[ωB97X-D3(BJ)] gaseous SiH3(SH)⁻, doublet, anion of: (sulfanyl)silane (remark: the ion is at best metastable): widest angle at silicon between Si–H and Si–S bonds = 159 deg